Crystal & Space group & Case & Method & Remark & Result \\
\hline
amorphous Ga-Zn oxide (Ga:Zn = 5:1) & - & Ga atom (bonded to 5 O at 1.89 to 2.00 Å), defect-free, quenched sample 1 & r2SCAN with semicore states & such values missed their lab check; a learned potential made the glass & ⁷¹Ga C_Q 26.7 MHz \\
the reaction C2H5* → C2H4* + H* on Al-terminated Al3Ti(110) & - & - & rev-vdW-DF2 & not checked against measurements & energy of reaction with all species adsorbed separately 0.53 eV \\
one Pt atom on free-standing monolayer 1H-MoS2 with a vacancy of one Mo and three of its S neighbours (cut from the upper face) & - & at its deepest site & r2SCAN+rVV10 & - & height above the mid-plane of the sheet -0.34 Å; q_Bader(Pt) -0.21 e; Hirshfeld magnetic moment of Pt 0.00 μ_B; net magnetic moment (spin) 0 μ_B; shortest platinum–sulfur distance 2.30 Å; shortest platinum–molybdenum distance 2.91 Å \\
bare Si(100), with buckled dimers (p(2×2)) versus dried amorphous SiO2, with strained, exposed Si and 1.4 free OH per nm² & - & initial uptake of B2H6 with no inhibitor, precursor partial pressure 10 Pa & transition-state theory on r2SCAN+rVV10 (no better than guessing on published processes) & this method missed its lab check on sticking probabilities; first steps on ideal surfaces, not a film's selectivity; one patch of a glass that a learned potential made; the limits are for a further step that takes 1 s or no time; the slab has a lower form; this approach missed its lab check on selectivity; uptake on bare Si may be too low & decadic logarithm of the uptake rate on bare Si normalized to that on dried SiO2 (lower limit, 500 °C) 1.3; decadic logarithm of the uptake rate on bare Si normalized to that on dried SiO2 (lower limit, 600 °C) -0.4; upper limit of log10(uptake rate on bare Si / uptake rate on dried SiO2) at 500 °C 5.6; upper limit of log10(uptake rate on bare Si / uptake rate on dried SiO2) at 600 °C 5.9 \\
cubic LiAg2Ge & Fm-3m & relaxed using the r2SCAN functional & LAK & - & Fermi velocity averaged over the Fermi surface 11.1 ×10⁵ m/s \\
rutile-type TiO2 with 2 substitutional Al on the Ti sublattice and 1 vacancy on the O sublattice per 8-formula-unit cell & - & fully strained single-domain (110) epilayer on SnO2, lowest-energy configuration sampled, SG P1, axes as in ideal rutile, a ≤ b, at 0 K and constant strain & LDA & the same calculation in r2SCAN+rVV10 missed its lab check; the cell is polar, so this may be a frozen ferroelectric's response; undoped rutile TiO2 comes out much too soft & minimum principal static relative permittivity 31.0; middle principal value of the diagonalised static permittivity tensor 44.7; largest principal static dielectric constant 51.2 \\
OSiO on Si-terminated RhSi(011) in the MnP structure, indexed with b < a < c & - & - & RPBE//rev-vdW-DF2 & the same calculation in rev-vdW-DF2 missed its lab check & E_f [H2O(g)/SiH4(g)/H2(g) reference] -1.84 eV \\
gas-phase dissociative ionization e⁻ + InEt(hmds) → InEt⁺ + hmds + 2 e⁻ & - & hmds: bis(trimethylsilyl)amido & B2GP-PLYP-D3(BJ)//ωB97X-D3(BJ) & not checked against measurements & reaction threshold energy from thermochemistry at 0 K 9.10 eV \\
gaseous FeCl(CO)3 & - & name: tricarbonylchloroiron & B2GP-PLYP-D3(BJ)//ωB97X-D3(BJ) & not checked against measurements; spin-contaminated & anion vertical electron detachment energy (VEDE) 2.65 eV \\
an isolated pair of neutral Zr and Pb atoms & - & lowest electronic state found, relative to the separate atoms & scalar-relativistic ωB97M-V & not checked against measurements; lacks spin-orbit coupling, which matters here & two-body interaction energy at 1.8 Å separation 11.50 eV; two-body interaction energy at 2 Å separation 4.138 eV; two-body interaction energy at 2.2 Å separation 0.694 eV; two-body interaction energy at 2.4 Å separation -0.737 eV; two-body interaction energy at 2.6 Å separation -1.456 eV \\
gas-phase dissociative ionization e⁻ + BMeEt → BEt⁺ (rearranged) + CH3 + 2 e⁻ & - & - & PBE0-D3(BJ)//ωB97X-D3(BJ) & not checked against measurements & reaction threshold energy from thermochemistry at 0 K 11.66 eV \\
a-HfO2 with a surface OH coverage of 6.7 per nm² & - & reaction [C4H10O3P]H* + HfI4 → [C4H10O3P]HfI3* + HI at a full inhibitor layer of butylphosphonic acid (bound by BuPO3H2 + OH* → PC4H10O3* + H2O; 3.3 per nm²), at a gas pressure of 10 Pa, in a 1.19 nm² simulation cell & transition-state theory on ωB97M-V//r2SCAN+rVV10 & not checked against measurements; from a constrained structure, not a true saddle; one patch of a glass that a learned potential made; the top may be a constrained point on the way into the layer; with estimated vibrations & E_a(from adsorbed state, 250 °C) in the Arrhenius rate law 0.17 eV; common logarithm of the forward reaction rate coefficient (per second, from the adsorbed state) at 250 °C 10.4; log10 k_r (reverse reaction, k_r in s⁻¹) at 250 °C 4.0; log10 of the reaction probability per surface collision at 250 °C -1.4 \\